Calculations on an O atom (neighbours In at 2.09 Å (which has 5 O), In at 2.14 Å (5 O), In at 2.22 Å (5 O), In at 2.32 Å (5 O); 2.66 Å from the defect) at an O vacancy (charge +2; the missing O was bonded to 3 In; nearest metals In at 2.3 Å, In at 2.5 Å, In at 2.7 Å, Ga at 3.2 Å and Ga at 3.6 Å) in low-density amorphous InGaZnO4 (4.75 g/cm³) (1 eV broadening, energy scale calibrated to ZnO's measured peak) with r2SCAN with half a core hole (remark: such values missed their lab check; a learned potential made the glass) yield an onset of the O K-edge absorption (where the cross-section reaches 0.25 Mb) of 531.30 eV, a centroid of the O K-edge absorption (over 528 to 548 eV) of 538.31 eV, a peak energy of the O K-edge absorption (1st of 2 peaks) of 532.8 eV and a peak energy of the O K-edge absorption (2nd of 2 peaks) of 538.5 eV.
With HSE06 hybrid DFT, we obtain for Ge_Si-C_O in alpha-quartz O2Si (charge -1, spin 1/2, about C1 symmetry, nucleus: O with 1 Si at 1.60 Å and 1 Ge at 1.78 Å, 2.93 Å from the atom with the most spin) a principal ¹⁷O hyperfine value (smallest in size) of -0.31 MHz, a principal ¹⁷O hyperfine value (middle in size) of -0.76 MHz, a principal ¹⁷O hyperfine value (largest in size) of -7.68 MHz and a core-polarization part of the isotropic ¹⁷O hyperfine coupling of 1.48 MHz.